According to r²SCAN+rVV10, polar orthorhombic (Pca21) Hf0.5Zr0.5O2 with Ti on 6.25% of the cation sites ((111) film at 0% biaxial strain, one quasi-random Hf15Zr15Ti2O64 cell, uniform polarization reversal with the polar and spacer layers swapping roles) (remark: not checked against measurements) has an energy of the reversed state relative to the start, with the dopants left in place of 0.0 meV per formula unit, a spontaneous polarization (half the charge switched along c) of 53.4 μC/cm² and a spontaneous polarization (normal to the film) of 31.1 μC/cm².
At the rev-vdW-DF2//r²SCAN+rVV10 level, the reaction PH3(g) → PH2* + H* (dissociative adsorption) at facing atoms of two dimer rows (bare Si and bare Si) on bare Si(001)-2×1 surface (2.36 nm² simulation cell) (remark: not checked against measurements; a state with two lone dangling bonds may have a lower, spin-polarized form) shows a reaction energy (from the separated reactants to the product) of -1.75 eV.
According to HSE06 ΔSCF, an O atom (bonded to 3 Hf at 2.00 to 2.20 Å; 3.5 Å from the defect's centre; 4.3 Å into the amorphous HfO2 from the interface) at interstitial H (charge -1; 3.0 Å into the amorphous HfO2 from the interface) in a stack of amorphous HfO2 on amorphous SiO2 (remark: atoms' shifts narrowly missed their lab check; one small model of the interface) has a core-level O 1s binding-energy shift (relative to the mean line inside the amorphous HfO2 without the defect) of -0.64 eV.
At the PBEsol (partly with r²SCAN force constants) + T-matrix and Boltzmann transport level, B on Si's site in 4H-SiC (P63mc) (4H polytype, hexagonal (h) Si site, charge -1, no free-carrier scattering, averaged over directions) (remark: the same calculation in r2SCAN missed its lab check on dopants that give free carriers; the defect's scattering is probably a little low) shows a threshold defect concentration (lowering the lattice thermal conductivity at 300 K by 10%) of 5.3e+19 cm⁻³ and a threshold defect concentration (lowering the lattice thermal conductivity at 300 K by 50%) of 9.5e+20 cm⁻³.
At the HSE06 on r²SCAN+rVV10 geometries level, polar orthorhombic (Pca21) HfO2 with Ce on 6.25% of the cation sites, with the dopants filling adjacent cation planes in turn, normal to the polar phase's c axis (stress-free, Hf30Ce2O64 cell, uniform polarization reversal through the tetragonal structure) (remark: not checked against measurements) shows a switching barrier of 64.4 meV per formula unit.
At the B2GP-PLYP-D3(BJ)//ωB97X-D3(BJ) level, the gas-phase dissociative electron attachment e⁻ + Fe(CO)3(NCMe) → Fe(CO)2(NCMe)⁻ + CO (NCMe: acetonitrile) (remark: not checked against measurements; the double hybrid and the other functionals disagree; spin-contaminated) shows a thermochemical threshold energy at 0 K of 1.28 eV.
At the r2SCAN level, interstitial C in TaN (P-6m2) (another low site, C takes a site of N and pushes that atom out, C next to 1 N, host N displaced off the lattice sites, 0.61 Å from the nearest ideal N site) shows a shortest C-N distance of 1.30 Å.
At the r²SCAN+rVV10 level, an unsupported (100) slab of rutile SnO2 (space group P42/mnm) containing 3 cation layers (clean surface) (remark: not checked against measurements) shows a spacing between cation layers 1 and 2 (counted from the surface, mean of both faces) of 2.398 Å.
According to PBEsol, Cu_1 on Mo(110) (unreacted with the surface) (remark: the same calculation in r2SCAN+rVV10 missed its lab check) has a binding energy against the free atom (positive if bound) of 3.74 eV.
According to r²SCAN + Landauer transport, Mn substituting for Al at the Σ5 (310)[001] symmetric tilt grain boundary in CsCl-type NiAl (1.29 solute atoms per nm²) (remark: this method missed its lab check on pure metals' clean boundaries; what a magnetic solute adds depends strongly on the functional; may not be converged) has a specific resistance added to the clean boundary's of 0.020 fΩ m², a specific resistance of 0.594 fΩ m², a mean electron reflection probability of 37.3 % and a Landauer conductance per area of 0.6275 ×10¹⁵ S/m².
At the harmonic transition-state theory on RPBE//rev-vdW-DF2 level, the dissociation step *CCO → *CO + *C on the (111) facet of Ni shows a log10 of the forward rate constant in s⁻¹ (200 °C) of 1.1, a log10 of the forward rate constant in s⁻¹ (300 °C) of 3.1, a log10 of the forward rate constant in s⁻¹ (400 °C) of 4.5 and a log10 of the backward rate constant in s⁻¹ (300 °C, per site at unit coverages) of 3.2.
According to LDA, rutile TiO2 with 1 Mg_Ti and 1 V_O per 16-f.u. cell (lowest-energy configuration found, relaxed at zero stress, space group Cm, ideal rutile axes a ≤ b, single domain, clamped, 0 K) (remark: the same calculation in r2SCAN+rVV10 missed its lab check; undoped rutile TiO2 comes out much too soft) has a permittivity between fields of ±1 MV/cm (along b) of 117, a polarization induced by 1 MV/cm (along b, in the stiffer sense) of 9.92 μC/cm², an energy density stored at 1 MV/cm (along b, in the stiffer sense) of 4.64 J/cm³, a polarization induced by 1 MV/cm (along b, in the softer sense) of 10.69 μC/cm² and an energy density stored at 1 MV/cm (along b, in the softer sense) of 5.06 J/cm³.